Formula; Case; Theory; Minimum adsorbate–surface C–Ru distance [Å]; Minimum adsorbate–surface H–Ru distance [Å]; Minimum adsorbate–surface O–Ru distance [Å]; Length of the C–H bond in the adsorbed state [Å]; Longest C-C bond length in the adsorbate [Å]; Length of the C–O bond in the adsorbed state [Å]
acac adsorbed on Ru(10-11); acac: acetylacetonate; rev-vdW-DF2; 2.11; 1.91; 2.10; 1.17; 1.51; 1.38